First-principles data

Calculations on CaSc3In4 (R-3m, rhombohedral) with r2SCAN yield an average Bader charge of Ca of 1.26 e, an average Bader charge of Sc of 1.35 e and an average Bader charge of In of -1.33 e.
Calculations on BaLaAuS3 (Pnma) with r2SCAN+rVV10 yield a La quadrupolar coupling constant CQ (absolute value) of 31.0 MHz and a highest zero-field quadrupole resonance frequency of the La nuclei of 6.49 MHz.